Computed values

r²SCAN+rVV10 predicts that the etch step (*Si)2(*SiH)Si• + SF6(g) → (*Si)2(*SiH)SiF + SF5(g) (the dangling bond taking F from SF6) on H-terminated Si(100)-(2×1) (one H per dimer atom) (computational cell spanning 1.18 nm² in the surface plane) has a change in the cell's outward dipole (at the transition state, from the surface before the step) of -0.22 e Å, a Hirshfeld charge of the reacting Si atom (at the transition state) of 0.08 e, a Hirshfeld charge of the reacting S atom (at the transition state) of 0.61 e, a Hirshfeld charge of the reacting F atom (at the transition state) of -0.15 e and a change in the cell's outward dipole (after the step, with any gaseous product gone, from the surface before the step) of -0.12 e Å.